Task: estimate the HSE06 hybrid DFT result for Ge1 W1 Zr1 [P6̄2m] (on the lattice of TiWGe).
Answer: D(E) averaged from about 0.2 eV below to about 0.2 eV above E_F 0.664 states/eV per atom

Q: What does SevenNet-0 (machine-learned potential) give for Ag1 Al2 Cu1 [Cm]?
A: The volume per atom is 15.2 Å^3/atom.

Q: What does SCAN+rVV10 give for Mo2 S5 Te1 W1 [Cm]?
A: The formation enthalpy is -0.83 eV/atom.

Task: estimate the r2SCAN meta-GGA result for Cs1 F6 Li4 Rb1 [Cmmm].
Answer: calculated lowest direct bandgap 8.032 eV

Q: What does PET-OMat-S (machine-learned potential) give for ordered ZnS₀.₂₅Se₀.₂₅Te₀.₅ [Cm] (-3% uniaxial strain along [010])?
A: The ΔE vs. the undeformed cell is 4.882 meV atom⁻¹ and the stress along the uniaxial loading direction (positive for tension) is -2.088 GPa.

Task: estimate the DFT-LDA result for Lu1 Ni2 Sb2 Y1 [P4̄m2].
Answer: volume per atom 19.6 Å^3/atom

Task: estimate the r2SCAN meta-GGA result for Cd4 Mn1 Se2 Te3 [Imm2] (remark: not the ground state).
Answer: volume per atom 31.9 Å^3/atom

Q: What does GW (G0W0@HSE06) give for Al1 Ga1 S2 Se1 [Cm] (-0.5% biaxial strain in the (100) plane)?
A: The calculated band gap E_g is 3.69 eV.

Task: estimate the r2SCAN meta-GGA result for chalcopyrite CuBSe₂ [I4̄2d] (-1.5% uniaxial strain along [001]).
Answer: ΔE vs. the undeformed cell 1.042 meV atom⁻¹ and stress along the uniaxial loading direction (positive for tension) -1.282 GPa

Q: What does SCAN give for In1 La1 Si2 [P3̄m1]?
A: The D(E) averaged from about 0.2 eV below to about 0.2 eV above E_F is 0.274 states/eV per atom.

Task: estimate the RS-DDH result for ordered Mg₀.₄Hg₀.₂Zn₀.₄S [R3m].
Answer: calculated band gap E_g 2.51 eV

Task: estimate the AK13 result for O3 Sn1 Sr1 [Imma].
Answer: mean electronic dielectric constant ε_∞ 3.776 and n_∞ (orientational average) 1.943